Calculated properties

r2SCAN+rVV10//rev-vdW-DF2 run on WI3 on W(110) (remark: the same calculation in rev-vdW-DF2 missed its lab check on binding energies; a bond is so stretched that an adsorbate may be little more than its pieces; some starts fell apart, so it may be short-lived) finished: harmonic-oscillator adsorption free energy at 10 Pa, 200 °C = -6.20 eV, harmonic-oscillator adsorption free energy at 10 Pa, 300 °C = -5.90 eV, harmonic-oscillator adsorption free energy at 10 Pa, 400 °C = -5.60 eV
CCSD(T)//ωB97X-D3(BJ) run on gas-phase reaction e + IrF → Ir⁺ + F + 2e (remark: not checked against measurements; includes a large, rough spin-orbit shift; a ground state's spin is unsure) finished: thermochemical threshold E_th(0 K) = 12.69 eV
r2SCAN with HSE06 band edges run on polar orthorhombic zirconium oxide, Al interstitial (remark: a lower state may be missing; a charge may not be stable; the host's gap may be too narrow; the carriers probably lie mostly on the host's atoms) finished: (+/0) thermodynamic transition level above the valence band edge = 4.64 eV, (+/0) thermodynamic transition level below the conduction band edge = 0.85 eV, (0/−) thermodynamic transition level above the valence band edge = 4.70 eV, (0/−) thermodynamic transition level below the conduction band edge = 0.80 eV
a collision-limit estimate on ωB97M-V//PBE0-D3(BJ) run on gas-phase reaction Zr(MeCp)2Me(OMe) → Zr(MeCp)2(OMe) + Me (remark: not checked against measurements) finished: log10 of the upper-bound first-order rate constant (s⁻¹) in the high-pressure limit at 200 °C = -9.2, log10 of the upper-bound first-order rate constant (s⁻¹) in the high-pressure limit at 300 °C = -4.4, log10 of the upper-bound first-order rate constant (s⁻¹) in the high-pressure limit at 400 °C = -1.0
DFT (r2SCAN) run on Cl at the Ir(111)/TiN(001) coincidence interface, substituting on the most open Ir site, one solute atom per 1.02 nm², matched at 16:11 surface cells, rotated by 4.3°, TiN strained by 3.6% and 0.3% (remark: not checked against measurements; an idealized interface, with no sites tried inside the TiN) finished: segregation energy relative to a substitutional site in bulk Ir (negative = favorable segregation) = -1.35 eV
r2SCAN+rVV10 run on a bilayer of MoSSe (Se-Mo-S from the bottom) on MoSe2 sliding from AbA BaB to AbA CbC stacking, sites lettered from the bottom, anions in capitals, strained to a common lattice (remark: not checked against measurements) finished: interlayer binding energy (BE) for the stacking sequence AbA BaB = 21.75 meV/Å², energy barrier for sliding out of AbA BaB stacking = 25.50 meV per unit cell, activation energy per unit area for sliding away from the AbA BaB registry = 2.758 meV/Å², sliding barrier ΔE from the AbA CbC state = 3.45 meV per unit cell, maximum shear stress along the interlayer sliding path out of AbA BaB = 576 MPa
hybrid DFT (HSE06) run on B_In in free-standing monolayer InSe (remark: the defect holds the carrier little better than the perfect sheet does; a charge is only barely stable; such values missed their lab check) finished: (2+/+) thermodynamic transition level above the valence band edge = -0.07 eV, (2+/+) thermodynamic transition level below the conduction band edge = 2.33 eV, ε(+2/+1) − E_vac = -6.50 eV
HSE06 on r2SCAN geometries run on a-InGaZnO (In:Ga:Zn = 4:2:3), O atom (bonded to 4 In; 3.21 Å from the defect) at an O vacancy holding two H (charge +2; as one H on metal and a hydroxyl; the missing O was bonded to 3 In and 1 Zn; nearest metals In at 2.0 Å, Zn at 2.1 Å, In at 2.3 Å, In at 2.7 Å and Ga at 3.1 Å) (remark: such values missed their lab check; a learned potential made the glass; the sign means little, as η is near 1) finished: nuclear quadrupole coupling constant C_Q of ¹⁷O = 1.78 MHz
HISS run on an O vacancy in amorphous In-Ga-Zn oxide (In:Ga:Zn = 2:3:1), 174-atom sample no. 1 (remark: a learned potential made the glass; not checked against measurements) finished: long-range migration barrier from the lowest-energy site, charge state +2 = 1.64 eV
HSE06-D3(BJ)//r2SCAN+rVV10 with a ωB97M-V cluster correction run on Si(001)-(2×1):H with one C atom immediately below the reaction site, which is itself not part of the H coverage, reaction Si2H6(g) → SiH3* + SiH3* (dissociative adsorption) at the two atoms of one dimer (bare Si and bare Si), 2.36 nm² cell (remark: r2SCAN+rVV10 missed its lab check on barriers; a lower path may exist) finished: E_a from the adsorbed state = 0.73 eV, relative energy of the transition state (zero = separated reactants) = 0.11 eV, E_a,rev = 2.92 eV, overall kinetic barrier (largest cumulative energy climb between any state and a later one) = 0.73 eV
PBE0-D3(BJ)//ωB97X-D3(BJ) run on the gas-phase dissociative electron attachment e⁻ + CHClBr2 → CHClBr⁻ + Br (remark: not checked against measurements) finished: thermochemical threshold E_th(0 K) = 1.10 eV
binary-encounter-Bethe (BEB) theory on Hartree-Fock orbitals with an ωB97M-V threshold run on gaseous HfO(OH), name: hydroxooxohafnium (remark: not checked against measurements; Hartree-Fock's electronic state may differ from DFT's) finished: k_iz (Maxwellian, T_e = 2 eV) = 6.2e-16 m³/s, k_iz (Maxwellian, T_e = 3 eV) = 3.2e-15 m³/s, k_iz (Maxwellian, T_e = 5 eV) = 1.5e-14 m³/s, k_iz (Maxwellian, T_e = 10 eV) = 6.2e-14 m³/s